Formula  Symmetry  Case  Theory  Remark  Result
amorphous indium zinc oxide with an atomic In:Zn ratio of 1:3  -  mean spectrum of 8 random O atoms, melt-quench model no. 6, without defects, 1 eV smearing, energy calibration from the experimental ZnO peak position  LAK with a full core hole on r2SCAN geometries  not checked against measurements; a learned potential made the glass  maximum cross section σ_max of the sole O K-edge absorption peak 0.92 Mb
transition state 4 for H2PO4⁻-mediated Si-N bond scission in Si(NH2)F2-N(SiH3)2, a cluster model of SiN_x, in aqueous solution  -  3 further explicit waters, etchant at 1 mol/L, associative path; at this point: H transfer  B3LYP-D4/C-PCM  -  internuclear distance of the scissile Si–N bond to the leaving group 1.812 Å; imaginary-mode frequency νi (magnitude) 697 cm^-1
silver at the Σ7 (321)[-111] symmetric tilt grain boundary in fcc iridium  -  substituted for Ir where the boundary is most open, one solute atom per 0.83 nm² of grain boundary  r2SCAN meta-GGA  this method missed its lab check  solute segregation energy, referenced to a substitutional site in bulk Ir (negative values favour segregation) -0.29 eV
GaAs(110) surface with every top-layer Ga capped by one OH and every top-layer As capped by one H  -  reaction O-H* + Si2Cl6 → O-Si(SiCl3)Cl2* + HCl (first ligand exchange; SiCl3 = trichlorosilyl), slab model with a 1.35 nm² lateral cell  transition-state theory on ωB97M-V//r2SCAN+rVV10  r2SCAN+rVV10 missed its lab check on barriers; a lower path may exist  log10 of the reaction rate per free site in s⁻¹ from the gas at 1 Torr and 200 °C 3.9; log10 of the reaction rate per free site in s⁻¹ from the gas at 1 Torr and 300 °C 3.0; log10 of the reaction rate per free site in s⁻¹ from the gas at 1 Torr and 400 °C 2.5; log10[k(100 °C)/s⁻¹], starting from the adsorbed state 11.5; log10[k(200 °C)/s⁻¹], starting from the adsorbed state 11.8; log10[k(300 °C)/s⁻¹], starting from the adsorbed state 12.0
amorphous gallium zinc oxide with an atomic Ga:Zn ratio of 1:2  -  Zn atom (neighbours O at 1.90, 1.95 and 2.01 Å; H at 1.66 Å; nearest metal Zn at 2.81 Å; 1.66 Å from the defect) at an O vacancy holding one H (charge -1; as H on metal; the missing O was bonded to 4 Zn; nearest metals Zn at 1.7 Å, Zn at 2.0 Å, Zn at 2.3 Å, Zn at 2.7 Å and Zn at 3.3 Å)  HSE06 ΔSCF on r2SCAN geometries  not checked against measurements; a learned potential made the glass; it may ionize in a larger cell; metals trap two of the electrons, and in HSE06 such forms are almost never as stable as charge +1; includes a lasting rearrangement of the glass; without the cell's charged background, about 0.2 eV higher per unit of positive charge  core-electron binding energy shift ΔCEBE of Zn 2p from the Zn mean in the defect-free film 0.27 eV
pristine AlN(10-10)  -  surface Al atom (bonded to 3 N, and to C of the adsorbate; level with the adsorbate-free surface's top heavy atom) beside intact adsorbed CF2, at a coverage of 1.08/nm²  PBEsol ΔSCF on r2SCAN+rVV10 geometries  its lab check passed, but had no case like this; at best metastable, as a reacted form is lower  Al 2p3/2 binding energy shift relative to the substrate peak 0.00 eV
α-cristobalite SiO2(101) at a single-silanol coverage of 4.9 groups/nm²  -  etch step (*O)SiF(CH3)2 + HF(g) + NH3(g) → *OH + NH3(g) + SiF2(CH3)2(g) (HF breaking the last Si-O back bond, with NH3 as the proton's relay), simulation box with 1.63 nm² in-plane area  r2SCAN+rVV10  -  ΔZPE (separated reactants → TS) 0.19 eV; ZPE(separated products) − ZPE(separated reactants) 0.05 eV
wurtzite GaN  P63mc  Mn on Ga's site next to a vacancy of N, charge 0, spin 5/2, about Cs symmetry, nucleus: Ga with 4 N at 1.92 to 1.97 Å, 3.25 Å from the atom with the most spin, mean of 2 alike  PBEsol on HSE06 geometries  the isotropic part lacks core polarization  ⁶⁹Ga isotropic hyperfine coupling 10.6 MHz; ⁶⁹Ga anisotropic hyperfine parameter b (A∥ = a + 2b) 0.78 MHz